First-principles data

With MACE-MPA-0 (machine-learned potential), we obtain for the Nb-Mn-Mg compound Nb6MnMg [Pm-3] a mean atomic volume of 17.8 Å3/atom.
With PBEsol, we obtain for the Mn-Fe-Ga compound MnFe5Ga6 [Immm] (remark: not the ground state) a mean atomic volume of 12.2 Å3/atom.